At the r2SCAN+rVV10 level, the reaction EtOH → C2H5O* + H* (by C-H scission; EtOH = ethanol) on bare Ru(0001) (1.01 nm² cell) shows a C-H distance at the transition state (a bond that the reaction breaks) of 1.52 Å, a lower bound on the transition state's imaginary frequency of 980 cm-1 and a zero-point correction to the transition-state energy (relative to the separated reactants) of -0.14 eV.